| compound | space group | system | functional | remark | resistivity times mean free path, ρλ (mean over directions) [10⁻¹⁶ Ω m²] | resistivity times mean free path, ρλ (in the basal plane) [10⁻¹⁶ Ω m²] | resistivity times mean free path, ρλ (along c) [10⁻¹⁶ Ω m²] |
|---|---|---|---|---|---|---|---|
| CrFe | P4/nmm | 2:2 superlattice | PBEsol | not the ground state | 5.809 | 5.438 | 6.726 |